{"formula": "α-niobium dioxide", "sg": "I41/a, #88", "case": "interstitial Cl", "xc": "DD-RSH-CAM", "remark": "this charge state isn't settled", "shortest Cl–O bond length, q = +4 [angstrom]": 2.38, "shortest Cl–O bond length, q = +1 [angstrom]": 2.37, "shortest Cl–O bond length, q = -1 [angstrom]": 2.36}